Calculated properties

Task: estimate the r2SCAN+rVV10 result for monoclinic PdPtSn2Se2 in P21 (remark: without LO-TO splitting).
Answer: maximum zone-center phonon frequency (no LO-TO splitting) 217 cm⁻¹

Task: estimate the r2SCAN+rVV10 result for rhombohedral Cs3Ge3SbCl12 in R3m (remark: without LO-TO splitting).
Answer: maximum zone-center phonon frequency (no LO-TO splitting) 310 cm⁻¹

Q: What does r2SCAN give for monoclinic BaGa2Si2O8 in C2/c (remark: without LO-TO splitting)?
A: The maximum zone-center phonon frequency (no LO-TO splitting) is 1081 cm⁻¹.

Task: estimate the r2SCAN result for FeZrTe in F-43m (remark: without LO-TO splitting).
Answer: maximum zone-center phonon frequency (no LO-TO splitting) 237 cm⁻¹